{"formula": "chalcopyrite AgInS₂", "lab value": "refractive index = 2.5 (chalcopyrite)", "xc": "DFT-r2SCAN", "refractive indices for light polarised (across c)": 2.578, "refractive indices for light polarised (along c)": 2.571}
{"formula": "8H-ZnS", "sg": "P63mc", "lab value": "ZnS (phase not stated): refractive index = 2.378 (at 589 nm, along c); ZnS (wurtzite, P63mc): refractive index = 2.36 (at 589 nm, in the basal plane)", "xc": "DFT-r2SCAN", "refractive indices for light polarised (across c)": 2.327, "refractive indices for light polarised (along c)": 2.332}
{"formula": "SeS2", "sg": "C2", "xc": "r²SCAN and r²SCAN+rVV10", "refractive indices for light polarised (along a)": 2.157, "refractive indices for light polarised (along b)": 2.364, "refractive indices for light polarised (along c)": 3.059}
{"formula": "orthorhombic MgGeN₂", "xc": "DFT-r2SCAN", "refractive indices for light polarised (along a)": 2.171, "refractive indices for light polarised (along b)": 2.126, "refractive indices for light polarised (along c)": 2.166}
{"formula": "SrWON2", "sg": "Pca21", "xc": "DFT-r2SCAN", "refractive indices for light polarised (along a)": 2.952, "refractive indices for light polarised (along b)": 2.731, "refractive indices for light polarised (along c)": 2.589}
{"formula": "YBO₂Te", "sg": "Cmc2₁", "xc": "DFT-r2SCAN", "refractive indices for light polarised (along a)": 2.417, "refractive indices for light polarised (along b)": 1.884, "refractive indices for light polarised (along c)": 2.112}
{"formula": "AgAsO₂", "sg": "C2", "xc": "DFT-r2SCAN", "refractive indices for light polarised (along b)": 1.948, "refractive indices for light polarised (at θ = 41° from z and φ = 180° from x)": 2.025, "refractive indices for light polarised (at θ = 49° from z and φ = 0° from x)": 2.063}
{"formula": "aluminum vanadium oxide (AlVO₄)", "sg": "I4̄", "xc": "DFT-r2SCAN", "refractive indices for light polarised (across c)": 1.572, "refractive indices for light polarised (along c)": 1.574}